Within HSE06, ScBi2SeS3Cl (Cm) (-0.75% biaxial strain in the (001) plane) (remark: doubtful: a label or description may not fit the structure that was computed) is found to have a perpendicular strain ε⊥ along the (001) normal of 0.508 %.

Tl2LiAlH6 (Fm-3m) was studied in LAK, where its onset energy of strong light absorption (abs. coeff. 10/μm) equals 3.819 eV, its power reflection coefficient at 589 nm equals 18.84 %, its n at 589 nm equals 2.534, its imaginary part of the refractive index at 589 nm equals 0.000, its n at 193 nm equals 1.297 and its imaginary part of the refractive index at 193 nm equals 2.574.

InAlS2Se (Cmc21) (-1.5% biaxial strain in the (010) plane) was studied in rev-vdW-DF2 (remark: doubtful), where its hole effective mass (harmonic mean over directions) equals 0.805 m₀.

BaZn2O3 (Immm) was studied in rigid-ion Morse (force field) (remark: doubtful: it relaxed to a cell whose proportions differ from the given one's by over 8%; without LO-TO splitting), where its maximum zone-center phonon frequency (no LO-TO splitting) equals 644 cm-1.

MnRh2In (P4/mmm) (+2% biaxial strain in the (001) plane) was studied in optB86b-vdW, where its mean atomic volume equals 15.4 Å³/atom.

CaYLi2Ga2 (P-3m1) was studied in r2SCAN, where its density ρ equals 3.476 g/cm^3, its average nearest-neighbor distance ⟨dNN⟩ equals 2.866 angstrom, its lattice parameter a equals 4.662 angstrom, its length of lattice vector c equals 7.164 angstrom and its mean bond length between the Ga site and its 3 nearest neighbours equals 2.694 angstrom.

Pd3S (Cmcm) (+2% biaxial strain in the (010) plane) was studied in PBEsol, where its density of states N(E) averaged over approximately EF ± 0.2 eV equals 0.420 states/eV per atom, its strain energy equals 6.503 meV per atom and its average in-plane stress (σxx + σyy)/2 (tensile > 0) equals 3.299 GPa.

Within r2SCAN, MgCd2Sc6In3 (C2/m) is found to have a Debye characteristic temperature from elastic data of 299.6 K.

Within PBEsol, NiLiAs (F-43m) is found to have a density ρ of 5.638 g/cm^3, an average nearest-neighbor distance ⟨dNN⟩ of 2.378 angstrom, a lattice parameter a of 5.491 angstrom and a mean bond length between the Li site and its 4 nearest neighbours of 2.378 angstrom.

Mn3FeGe2F12 (C2) was studied in SevenNet-l3i5 (machine-learned potential), where its mean atomic volume equals 14.9 Å³/atom.

MgHg5Se6 (R32) was studied in r2SCAN, where its ΔEf equals -0.35 eV atom⁻¹.

Within r2SCAN, Co8Pt (I4/mmm) is found to have a density of states N(E) averaged over approximately EF ± 0.2 eV of 0.785 states/eV per atom, a spin polarisation near the Fermi level of -67.58 % and a max. atomic spin moment ms of 1.890 μB.

ordered CaSb1.5As0.5P (P1) was studied in HSE06, where its calculated band gap Eg equals 0.44 eV.

K2MgCl2I2 (I4/mmm) (at 2 GPa) was studied in HSE06, where its mean atomic volume equals 29.8 Å³/atom.

ordered GaAs0.8Sb0.2 (R-3m) was studied in PET-OMAD-S (machine-learned potential), where its mean atomic volume equals 19.6 Å³/atom.

In7P4Sb3 (R3m) was studied in MACE-MPA-0 (machine-learned potential), where its elastic tensor component C44 equals 16.22 GPa, its νH equals 0.332, its empirically estimated Vickers hardness equals 2.894 GPa, its isotropic aggregate VP equals 3.890 km/s, its polycrystalline transverse sound velocity equals 1.951 km/s and its Debye characteristic temperature from elastic data equals 208.6 K.

Within MACE-MPA-0 (machine-learned potential), MgLi2SnS4 (I-42m) is found to have a mean atomic volume of 22.5 Å³/atom.

Fe3Al (Fm-3m) (-3.6% uniaxial strain along [111], other dimensions held) was studied in PBEsol+SOC, where its magnetization M equals 1.37 Bohr magnetons per atom. As measured, unstrained Fe3Al (Fm-3m) has a saturation moment per atom of 1.3 μB.

PtGe2SeTe2 (Imm2) was studied in r2SCAN, where its density of states N(E) averaged over approximately EF ± 0.2 eV equals 0.231 states/eV per atom.

CdSnBi2 (Fm-3m) was studied in PET-MAD-S 1.6 (machine-learned potential) (remark: without LO-TO splitting), where its maximum zone-center phonon frequency (no LO-TO splitting) equals 76 cm-1.

SnO2 (Fd-3m) was studied in HSE06, where its calculated Eg (direct) equals 3.702 eV. In experiments on SnO2 (rutile, P42/mnm), the band gap is 3.7 eV (0 K).

KNiO6I (P312) (+1.2% uniaxial strain along [0001]) was studied in PBEsol, where its onset energy of strong light absorption (abs. coeff. 10/μm) equals 1.530 eV, its power reflection coefficient at 589 nm equals 23.56 %, its n at 589 nm equals 2.535, its imaginary part of the refractive index at 589 nm equals 0.877, its n at 193 nm equals 1.261 and its imaginary part of the refractive index at 193 nm equals 0.164.

Within HSE12s, a two-dimensional structure of SnMoS4 is found to have an ionization potential (IP) of 6.08 eV.

LaIr2Ga2 (P4/nmm) was studied in PBEsol, where its density of states N(E) averaged over approximately EF ± 0.2 eV equals 0.461 states/eV per atom, its polycrystalline shear modulus in the Voigt-Reuss-Hill approximation equals 40.64 GPa, its Hill Young's modulus EH equals 111.7 GPa, its elastic tensor component C11 equals 208.4 GPa, its elastic tensor component C12 equals 100.7 GPa and its elastic tensor component C13 equals 125.8 GPa.